DFT results

[the Wannier-Mott model (on r²SCAN's masses and permittivity)] zinc selenide: calculated electron–hole binding energy counted in the optical gap E_opt = 0.03 eV
[r2SCAN] GdMo2BeB5 (P63/mmc): volumetric mass density = 7.68 g/cc, energy above the convex hull of competing phases = 91 meV/atom, cohesive energy per atom = 6.02 eV per atom, total DOS at the Fermi energy = 0.27 per eV per atom